First-principles data

Formula	Case	Functional	Remark	Zero-point energy correction to the reaction energy from the separated reactants to the product [eV]
clean Si(001)-2×1 with rebonded SB steps	reaction SiH2(g) → SiH2* (addition to dangling bonds; the Si atom bridges the two sites) at the two atoms of the upper terrace's last dimer (bare Si and bare Si), 4.73 nm² cell	r2SCAN+rVV10	a structure isn't fully relaxed; the steps were kept buckled, though a level form with spins is lower in some methods	0.16